Computed values

r²SCAN predicts that tetragonal Cu3MnTe4 (P-42m) (with the lattice vectors of MnFe3Te4) has a DOS near E_F (about ±0.2 eV) of 0.652 states/eV per atom, a spin polarization near the Fermi level of 22.01 %, a largest atomic spin magnetic moment of 3.761 μ_B and an orbital contribution to the magnetic moment of the most magnetic element of 0.064 μ_B.

BLYP predicts that Hf5C4P (Immm) has a DOS near E_F (about ±0.2 eV) of 0.163 states/eV per atom.